DFT results

| Formula | Space group | Case | Method | Remark | Result | measured |
|---|---|---|---|---|---|---|
| LaCrS3 | Pnma, #62 | (001) face, 19.4 Å film | GGA-PBEsol | - | magnetic moment per atom 0.60 μ_B/atom | - |
| ordered Zr0.75Ti0.25SSe | Cm, #8 | - | vdW-DF-C09 | doubtful: the gap is so narrow that the bands may be inverted | mh* (harmonic average over directions) 0.249 mₑ | - |
| Li2WO4-IV | C2/c, #15 | (001) face, 12.5 Å film | sX-LDA | - | calculated Eg 5.07 eV | bulk Li2WO4 (R-3): optical gap = 3.5 eV (indirect-transition Tauc fit, Kubelka-Munk Tauc plot) |
| Nb5Te4 | I4/m, #87 | iridium dopant on a niobium site (7-fold site), 1 in 15 | vdW-DF3-opt2 | - | average DOS within approximately ±0.4 eV of the Fermi level 0.660 states/eV per atom | - |
| ordered Cd0.2Hg0.8S0.2Se0.8 | I-4m2, #119 | - | Stillinger-Weber (force field) | without LO-TO splitting | highest Γ-point phonon frequency 336 cm-1 | - |
| TaWO4 | Pmn21, #31 | (100) face, 8.3 Å film | HSE | doubtful: it includes the strain energy of another functional's geometry | specific surface energy 1.23 J/m² | - |
| LaTi2Rh2 | I4/mmm, #139 | neutral titanium-on-lanthanum antisite defect, 25-atom cell | HSE | doubtful: a missing or small moment may come from starting with too little spin, or none | average DOS within approximately ±0.4 eV of the Fermi level 0.772 states/eV per atom | - |
| Be3ZnTe4 | P-43m, #215 | - | r²SCAN | - | a 5.775 Å | - |
| Lu4SnGeTe2 | I-4 | - | OFR2 | - | enthalpy of formation -0.53 eV atom⁻¹ | - |
| ordered Sn0.125Ge0.625Si0.25 | Pmm2, #25 | lead dopant on a tin site, 1 in 4 | PET-OMat-S (machine-learned potential) | - | substitution energy E_sub 0.66 eV | - |
| ScAl2GaO6 | R3, #146 | tin dopant on an aluminum site (site 2 of 2), 1 in 8 | r²SCAN | - | total spin moment ms of the cell 0.999 μ_B; largest local magnetic moment (spin contribution) 0.320 μ_B | - |
| Zr4C3P | R-3m | (11-20) surface, 5.1 Å film | r²SCAN+SOC | doubtful: it includes the strain energy of another functional's geometry | specific surface energy 2.90 J/m² | - |
| Rb2Ni3S4 | Fmmm, #69 | neutral sulfur monovacancy, 36-atom cell, from the pure elements | r²SCAN | - | formation energy E_f 2.55 eV | - |
| NbVMn2 | - | (110) film, about 10 Å thick, with Re for the outermost Mn | GGA-PBEsol | - | average DOS within approximately ±0.2 eV of the Fermi level 0.836 states/eV per atom | - |
| InAl2P2As | Imm2, #44 | - | PET-OMAD-S (machine-learned potential) | - | isotropic shear modulus μ (Hill approximation) 34.02 GPa; modulus of elasticity (Hill average) 88.15 GPa; Poisson's ratio from the Hill-averaged bulk and shear moduli 0.296; aggregate compressional wave velocity VP 5.619 km/s; aggregate shear-wave velocity VS 3.027 km/s; θD^el 354.9 K | - |
| ordered Zr0.5Ti0.5PtSi | P-4m2, #115 | - | HSE | - | calculated max. energy gap near EF 1.748 eV; calculated energy separation between the highest filled and lowest empty states 1.748 eV | - |
| Ag5Al2 | R-3m, #166 | (10-11) face, 10.0 Å film | r²SCAN | doubtful: the cells may differ in a second way, such as a distortion that only some of them made, so their differences needn't come from the stated change | average DOS within approximately ±0.2 eV of the Fermi level 0.314 states/eV per atom | - |
| SrGeF6 | R-3m, #166 | (11-20) face, 10.7 Å film | GGA-PBEsol | - | specific surface energy 0.18 J/m² | - |
| ordered CdSnAs0.5Sb1.5 | C2, #5 | aluminum dopant on a cadmium site, 1 in 8 | PET-OMat-S (machine-learned potential) | - | substitution energy E_sub -0.08 eV | - |
| Mg4ScZn5 | P4/mmm, #123 | neutral scandium monovacancy, 40-atom cell | HSE | - | average DOS within approximately ±0.4 eV of the Fermi level 0.291 states/eV per atom | - |
| keatite (SiO2) | - | ytterbium dopant on a silicon site (site 1 of 2), 1 in 12 | GGA-PBEsol | - | total spin moment ms of the cell 2 μ_B; largest local magnetic moment (spin contribution) 0.971 μ_B | - |
| Rb2RuCl5Br | I4mm, #107 | (100) face, 10.6 Å film | HSEsol | - | ionization potential (IP) 7.07 eV | - |
| Cs2ZnSnTe4 | I-42m | - | PET-MAD-S 1.6 (machine-learned potential) | - | isotropic shear modulus μ (Hill approximation) 10.29 GPa; modulus of elasticity (Hill average) 25.97 GPa; C11 29.34 GPa; C12 11.43 GPa; C13 7.47 GPa; C33 56.60 GPa | - |
| RbNa2TaSe4 | I-42m, #121 | (100) face, 3.8 Å film | PET-MAD-S 1.6 (machine-learned potential) | - | specific surface energy 0.27 J/m² | - |